Calculated properties

According to r2SCAN with HSE06 band edges, a Ti3Pt/Si(110) stack (remark: this method failed its lab check) has an n-type SBH of 0.41 eV and a p-type SBH of 0.71 eV.

According to r2SCAN with HSE06 band edges, crystalline Hf3W deposited on a-HfO2, with 2 O/nm² at the interface (remark: a learned potential made the glass; doubtful) has a p-type SBH of 4.366 eV.

According to r2SCAN+rVV10, Fd-3m C(110) on Fddd Sc2S3(001) has a smallest cross-interface atomic separation of 1.96 Å.

According to r2SCAN+rVV10, P63/mmc Cr2AlC(0001) on Cmcm TiSi2(010) has an ideal work of separation of 5.21 J/m2, a smallest cross-interface atomic separation of 2.39 Å and an interfacial contact potential of -0.58 eV.

According to r2SCAN with HSE06 band edges, an YS/ZnO(0001) stack (remark: this method failed its lab check) has an n-type SBH of -0.89 eV and a p-type SBH of 3.39 eV.

At the r2SCAN+rVV10 with HSE06 band edges level, Fm-3m YH2(110) on Pnna SnWO4(010) (remark: this method failed a lab check: a barrier's change between two metals on one substrate) shows an n-type SBH of 0.03 eV and a p-type SBH of 1.75 eV.

According to r2SCAN+rVV10, Pm-3m BaSnO3(100) on P21/c As2Se3(010) has an ideal work of separation of 0.54 J/m2, a smallest cross-interface atomic separation of 2.75 Å and an interfacial dipole shift of 0.32 eV.

According to r2SCAN+rVV10, a NbRu(111)/CaZn2As2(10-11) junction (remark: this method failed a lab check: work of separation) has an ideal work of separation of 2.59 J/m2.